First-principles data

Na5H4F (C2/m) by DFT (PBEsol) → average volume per atom 13.4 Å3/atom
Ca2Rh6B (Fm-3m) by r2SCAN meta-GGA → average volume per atom 15.0 Å3/atom